## Fe$_{4}$Al$_{3}$Si (iron aluminum silicide) [P4/mmm], non-spin-polarized
r2SCAN results
shear modulus: 130 GPa
elastic modulus: 324 GPa

## In2SbP [I-42d]
r²SCAN+rVV10 results
density ρ: 5.35 g/cc
energy above the convex hull of competing phases: 22 meV atom⁻¹
atomisation energy per atom: 3.16 eV atom⁻¹

## Fe4CoAl [P4/mmm]
r2SCAN results
volume per atom: 12 Å^3/atom

## crystalline pyrazine (C$_{4}$H$_{4}$N$_{2}$), (011) face
r²SCAN+rVV10 results
ionization potential (IP): 5.6 eV

## ordered Mg$_{0.5}$Cd$_{0.5}$Se [Pmn2$_{1}$], light: 450, lifetime: 1, gap: G0W0, bands: semilocal
AMSET (on r²SCAN's bands) results
electron mobility (μ$_{e}$) of the cell's absorber: 202.3 cm²/(V s)
μ$_{h}$ in the photovoltaic cell: 17.7 cm²/(V s)

## CoPdP (cobalt palladium phosphide) [P4/nmm]
r2SCAN results
volume per atom: 12 Å^3/atom

## Cd2OS [I-42d]
HSE06, with r²SCAN's spin-orbit correction results
theoretical band gap E$_{g}$ in the photovoltaic cell: 1.32 eV

## Y$_{2}$PdSn intermetallic [Fm-3m]
r²SCAN+rVV10 results
density ρ: 7.01 g/cc
energy above the convex hull of competing phases: 118 meV atom⁻¹
atomisation energy per atom: 4.97 eV atom⁻¹
DOS at the Fermi level: 0.54 per eV per atom